Calculated properties

crystal	space group	case	functional	remark	result	observed
Y₆Al₂CN	P4/mmm	-	SevenNet-0 (machine-learned potential)	-	lowest optical-branch frequency at the BZ center (negative for an imaginary mode) 49.89 cm^-1	-
BeNi₂Si	P4/mmm	-	DFT-PBEsol	-	lowest optical-branch frequency at the BZ center (negative for an imaginary mode) 155.2 cm^-1	-
Fe₃TlCd₂	P4/mmm	-	SevenNet-l3i5 (machine-learned potential)	-	lowest optical-branch frequency at the BZ center (negative for an imaginary mode) 55.57 cm^-1	-
MgGeO3	Pbca	-2.25% biaxial strain in the (001) plane, other dimensions held	DFT-r2SCAN	-	lowest optical-branch frequency at the BZ center (negative for an imaginary mode) 56.23 cm^-1	-
Ti₄N₂O₅	I4cm	-	DFT-PBEsol	-	lowest optical-branch frequency at the BZ center (negative for an imaginary mode) 98.41 cm^-1; direction-averaged optical dielectric constant 9.748; isotropically averaged refractive index n(λ → ∞) 3.122	-
Ba₅Sn	P4/mmm	-	PET-OMat-S (machine-learned potential)	-	lowest optical-branch frequency at the BZ center (negative for an imaginary mode) 27.10 cm^-1	-
CdHg₇S₅Se₃	P3m1	-	Stillinger-Weber (force field)	-	lowest optical-branch frequency at the BZ center (negative for an imaginary mode) 19.54 cm^-1	-
Cu₃POSe₃	Cm	-	SevenNet-0 (machine-learned potential)	-	lowest optical-branch frequency at the BZ center (negative for an imaginary mode) 41.28 cm^-1	-
BAl₄As₄Sb	I4̄m2	-	DFT-PBEsol	-	lowest optical-branch frequency at the BZ center (negative for an imaginary mode) 52.23 cm^-1	-
Fe4Ni3	I4/mmm	-	EAM (force field)	doubtful: it relaxed to a cell whose proportions differ from the given one's by over 8%	lowest optical-branch frequency at the BZ center (negative for an imaginary mode) 115.8 cm^-1	-
KO₃I	P2₁/m	-	DFT-PBEsol	-	lowest optical-branch frequency at the BZ center (negative for an imaginary mode) 38.21 cm^-1; direction-averaged optical dielectric constant 3.277; isotropically averaged refractive index n(λ → ∞) 1.810	KO3I (triclinic, P1): refractive index = 1.828 (single crystal, at 500 nm, middle principal value)
Cr₃Pb₃STe₅	Cm	-	PET-OMat-S (machine-learned potential)	-	lowest optical-branch frequency at the BZ center (negative for an imaginary mode) 23.10 cm^-1	-